Calculated properties

DFT (LDA) run on rhombohedral Cd3MnTe4 [R3m, no. 160], FM ordering (remark: doubtful: it includes the strain energy of another functional's geometry) finished: formation energy = -0.08 eV per atom
DFT-r2SCAN run on cubic CaZrIrAl [F-43m, no. 216] finished: formation energy = -0.56 eV per atom
MS2 run on Ba2SrIn3Ge3H3 [R3] (remark: doubtful: it includes the strain energy of another functional's geometry) finished: formation energy = -0.48 eV per atom
DFT-r2SCAN run on BaCuPO4 [I-4] finished: formation energy = -2.35 eV per atom
r2SCAN+D3(BJ) run on trigonal CF2O3S2 [P3121, no. 152] finished: formation energy = -0.99 eV per atom
DFT-PBEsol run on MgHfRh4Zn2 [I4mm] finished: formation energy = -0.66 eV per atom
SevenNet-0 (machine-learned potential) run on orthorhombic CuZn2AlTe4 [Ama2, no. 40] finished: formation energy = -0.43 eV per atom
WC run on In4O3 [I4/mmm] finished: formation energy = -0.80 eV per atom
PET-OMat-S (machine-learned potential) run on tetragonal LaLu5Ru4Ni2 [I4/mmm, no. 139] finished: formation energy = -0.40 eV per atom
vdW-DF2 run on trigonal CuNi2In2 [P-3m1, no. 164] (remark: doubtful: it includes the strain energy of another functional's geometry) finished: formation energy = 0.16 eV per atom
DFT-HSE06 run on tetragonal Mg3Hg2S5 [I-4m2, no. 119] (remark: doubtful: it includes the strain energy of another functional's geometry) finished: formation energy = -1.01 eV per atom
TM run on orthorhombic Ta3W2Mo [Cmmm, no. 65] (remark: doubtful: it includes the strain energy of another functional's geometry) finished: formation energy = -0.12 eV per atom
MACE-MPA-0 (machine-learned potential) run on tetragonal TiNbAu8 [P4/m, no. 83] finished: formation energy = -0.15 eV per atom
DFT-PBEsol run on tetragonal Sr4Sb2Se [I4/mmm, no. 139] finished: formation energy = -1.15 eV per atom
rSCAN run on tetragonal sodium aluminum fluoride (Na3AlF6) [I4/mmm, no. 139] (remark: doubtful: it includes the strain energy of another functional's geometry) finished: formation energy = -3.24 eV per atom; vs lab value: Na3AlF6 (cryolite, monoclinic, P21/c): formation enthalpy -3297 kJ/mol (298 K)
DFT-HSE06 run on tetragonal CsRbHgTe [P4222, no. 93] finished: formation energy = -0.84 eV per atom